Calculated properties

Formula & Case & Method & Remark & Result \\
\hline
S-covered Cu(110) at a coverage of 11.2 S atoms/nm², starting from the clean surface & reaction S(g) → S(surface), lateral cell area of 0.72 nm² & RPBE//r²SCAN+rVV10 & r2SCAN+rVV10 missed its lab check; a rebuilt layer, which a real surface needn't reach & mean reaction energy (from zero up to this coverage) -3.58 eV \\
β-Si3N4(0001) with 6.0 NH2 and 6.0 NH per nm², after Br-for-NH2 exchange at 4.0 per nm² & reaction NH2(surface) + HBr(g) → Br(surface) + NH3(g), lateral cell area of 1.50 nm² & HSE06//r²SCAN+rVV10 & not checked against measurements & mean reaction energy (from zero up to this coverage) -0.31 eV; mean reaction energy (from 2.0 per nm² up to this coverage) -0.23 eV \\
(0001)-oriented α-quartz SiO2 taken from a bare surface of siloxane bridges to a loading of 1.4 adsorbed HBr per nm² & reaction HBr(g) → HBr(surface, split or whole), lateral cell area of 1.44 nm² & HSE06//r²SCAN+rVV10 & not checked against measurements; a rebuilt layer, which a real surface needn't reach & mean reaction energy (from zero up to this coverage) -0.62 eV; mean reaction energy (from 0.7 per nm² up to this coverage) -0.61 eV \\
O-covered Pt(111) at a coverage of 22.5 O atoms/nm², starting from the clean surface & reaction 1/2 O2(g) → O(surface), lateral cell area of 0.80 nm² & r²SCAN+rVV10 & this method missed its lab check; a rebuilt layer, which a real surface needn't reach; r2SCAN+rVV10's magnetism here may be an artefact & mean reaction energy (from zero up to this coverage) -0.85 eV; mean reaction energy (from 15.0 per nm² up to this coverage) -0.74 eV \\
F-adsorbed AlN(10-10) (θ = 2.2 F/nm², initially adsorbate-free surface) & reaction F(g) → F(surface), lateral cell area of 0.93 nm² & r²SCAN+rVV10 & not checked against measurements & mean reaction energy (from zero up to this coverage) -4.94 eV \\
initially bare Al(100), after adsorbing 18.9 Cl per nm² & reaction Cl(g) → Cl(surface), 1.27 nm² cell & RPBE//r²SCAN+rVV10 & r2SCAN+rVV10 missed its lab check; a rebuilt layer, which a real surface needn't reach & mean reaction energy (from zero up to this coverage) -3.01 eV \\
TiN(111), with a full layer of O in the places of the next N, after adsorbing 19.4 Cl per nm² & reaction 1/2 Cl2(g) → Cl(surface), lateral cell area of 0.93 nm² & rev-vdW-DF2//r²SCAN+rVV10 & not checked against measurements; a rebuilt layer, which a real surface needn't reach & mean reaction energy (from zero up to this coverage) -1.06 eV; mean reaction energy (from 12.9 per nm² up to this coverage) -0.84 eV \\
(2×1) O/Mo(110) surface (1/2 ML O in 3-fold hollows) with an additional 3.6 adsorbed F per nm² & reaction HF(g) → F(surface) + 1/2 H2(g), lateral cell area of 1.12 nm² & rev-vdW-DF2//r²SCAN+rVV10 & r2SCAN+rVV10 missed its lab check & mean reaction energy (from zero up to this coverage) -1.08 eV \\